Computed values

1. hexagonal LiMg₂(0001) slab (P6₃/mmc), 7.6 Å thick: r2SCAN+D3(BJ) WF 3.87 eV
2. Ni2SeS (P-6m2), (11-20) surface, 7.1 Å film: RPBE WF 4.63 eV
3. InSb, (110) film, about 9 Å thick, with N for the outermost Sb: r2SCAN+rVV10 WF 4.57 eV
4. B2NAs (C2/m), (010) surface, 3.9 Å film: r2SCAN+rVV10 WF 4.96 eV
5. rutile VO2 (P42/mnm), (001) surface, 6.8 Å film: LDA WF 4.74 eV; vs expt.: VO2 (P21/c): work function = 4.81 eV
6. trigonal Mo₃CrN₄(101̄0) slab (P3̄m1), 12.2 Å thick: r2SCAN (remark: doubtful) WF 4.80 eV
7. MnP, (001)-oriented film, ca. 9 Å thick, outermost phosphorus exchanged for arsenic: PBE WF 4.80 eV
8. monoclinic TaWS₂Se₂ (Pm), 2D sheet, 2-layer slab: PBE (remark: doubtful) WF 5.49 eV
9. orthorhombic In₂GaN₂As(010) slab (Imm2), 7.5 Å thick: r2SCAN WF 4.16 eV
10. Hf2Zr3N5 (C2/m), (100) surface, 4.6 Å film: PBEsol WF 3.97 eV
11. orthorhombic TiSi₂(010) slab (Immm), 11.9 Å thick: r2SCAN WF 4.40 eV; vs expt.: TiSi2 (Fddd): work function = 3.95 eV
12. fluorite-type PtAl₂(111) slab (Fm3̄m), 6.8 Å thick: revPBE WF 3.89 eV